First-principles data

With DD-PBE0 on HSE06 geometries, we obtain for a Zn-on-In substitution next to a Si-on-In substitution in bixbyite indium sesquioxide (charge state +1, total spin 1/2, In sites with CN = 6 (avg. In–O 2.19 Å) and CN = 6 (avg. 2.19 Å), point group ≈ C1) (remark: a lower, rearranged state exists) a net spin on all the In atoms of -0.02 electrons, a net spin on all the O atoms of 1.03 electrons, a net spin on all the Si atoms of -0.01 electrons and a net spin on all the Zn atoms of 0.00 electrons.